Computed values

Fe1 Mn2 Sn1 in Imm2, (112)-oriented surface; RPBE; adsorption energy of N by RPBE -0.82 eV
Cd1 Na2 Sn1 in P63/mmc, (0001)-oriented surface; RPBE (remark: relaxed again to a volume 9% larger than its try's); adsorption energy of N by RPBE 2.09 eV